DFT-r2SCAN gives Sr$_5$GeAs$_2$ (Cmc2$_1$, No. 36) (spin-paired calculation) a mass per unit volume of 4.18 g cm⁻³ and a cohesive energy of the solid of 3.39 eV atom⁻¹.

DFT-r2SCAN gives La2CuMnAsO2Te (P4/nmm) a mass per unit volume of 6.59 g cm⁻³ and a cohesive energy of the solid of 5.37 eV atom⁻¹.

DFT-r2SCAN predicts that lead pyrotantalate (Ima2, No. 46) has a mass per unit volume of 9.41 g cm⁻³ and a cohesive energy of the solid of 6.23 eV atom⁻¹.

r²SCAN+rVV10 gives Ag$_2$CdGeTe$_4$ (P$\bar{4}$2$_1$m, No. 113) a mass per unit volume of 5.96 g cm⁻³, a formation energy with respect to competing phases of 21 meV/atom and a cohesive energy of the solid of 2.87 eV atom⁻¹.

DFT-r2SCAN gives Mn$_2$Pd$_2$ZnGa (P4/mmm, No. 123) a mass per unit volume of 8.78 g cm⁻³, a formation energy with respect to competing phases of 47 meV/atom, a cohesive energy of the solid of 3.58 eV atom⁻¹ and a density of states at the Fermi energy of 0.41 per eV per atom.

r²SCAN+U predicts that Sr2Ti2AsF5 (P4/nmm) has a mass per unit volume of 4.30 g cm⁻³, a formation energy with respect to competing phases of -12 meV/atom and a density of states at the Fermi energy of 0.01 per eV per atom.

DFT-r2SCAN gives Li3VO4 (Pmn21) a mass per unit volume of 2.69 g cm⁻³, a formation energy with respect to competing phases of -154 meV/atom and a cohesive energy of the solid of 5.15 eV atom⁻¹.

DFT-r2SCAN predicts that Fe$_4$Ge$_3$ (P$\bar{3}$m1, No. 164) has a mass per unit volume of 7.48 g cm⁻³ and a formation energy with respect to competing phases of 32 meV/atom.

DFT-r2SCAN gives Y2ZrNi3Si3 (P-6m2) a mass per unit volume of 5.73 g cm⁻³, a formation energy with respect to competing phases of 28 meV/atom, a cohesive energy of the solid of 5.50 eV atom⁻¹ and a density of states at the Fermi energy of 0.68 per eV per atom.

DFT-r2SCAN gives yttrium orthovanadate (Cmc2$_1$, No. 36) a mass per unit volume of 4.91 g cm⁻³, a formation energy with respect to competing phases of 181 meV/atom and a cohesive energy of the solid of 6.47 eV atom⁻¹. Experiment gives YVO4 (zircon type, I41/amd) a density of 4.25 g/cm³ (synthetic).

r²SCAN+U predicts that Li$_2$Fe$_3$O$_5$ (C2/m, No. 12) has a mass per unit volume of 4.73 g cm⁻³ and a formation energy with respect to competing phases of 22 meV/atom.

r²SCAN+rVV10 predicts that In$_2$SbTe$_5$ (C2/m, No. 12) has a mass per unit volume of 5.88 g cm⁻³, a formation energy with respect to competing phases of 61 meV/atom, a cohesive energy of the solid of 2.82 eV atom⁻¹ and a density of states at the Fermi energy of 0.02 per eV per atom.

DFT-r2SCAN gives CaAlO$_2$ (Pc, No. 7) a mass per unit volume of 3.26 g cm⁻³, a formation energy with respect to competing phases of 68 meV/atom, a cohesive energy of the solid of 5.80 eV atom⁻¹ and a density of states at the Fermi energy of 0.07 per eV per atom.

DFT-r2SCAN predicts that Mn$_7$C (C2/m, No. 12) has a mass per unit volume of 6.25 g cm⁻³, a formation energy with respect to competing phases of 56 meV/atom, a cohesive energy of the solid of 3.77 eV atom⁻¹ and a density of states at the Fermi energy of 0.61 per eV per atom.

DFT-r2SCAN gives half-Heusler MgNiSb a mass per unit volume of 6.19 g cm⁻³, a formation energy with respect to competing phases of -50 meV/atom, a cohesive energy of the solid of 3.41 eV atom⁻¹ and a density of states at the Fermi energy of 0.48 per eV per atom.

DFT-r2SCAN predicts that ScFeGeTe (P3m1) has a mass per unit volume of 5.44 g cm⁻³, a formation energy with respect to competing phases of 341 meV/atom, a cohesive energy of the solid of 4.16 eV atom⁻¹ and a density of states at the Fermi energy of 0.32 per eV per atom.